{"compound": "mixed F/OH-terminated diamond (111) surface (F:OH = 2:1)", "method": "LDA", "grafting energy [eV per site]": 1.11, "ionization potential (IP) [eV]": 6.83, "vacuum level relative to the conduction band minimum [eV]": 2.70}
{"compound": "silicon (111) surface strained by +1.5% with hydrogen on two-thirds of its sites and chlorine on the rest", "method": "LDA", "grafting energy [eV per site]": -0.241, "ionization potential (IP) [eV]": 5.21, "vacuum level relative to the conduction band minimum [eV]": 4.83}
{"compound": "(2/3 CN + 1/3 P)/3C-SiC(111) (C face, ε = −2.5%)", "method": "PBEsol", "grafting energy [eV per site]": 0.391}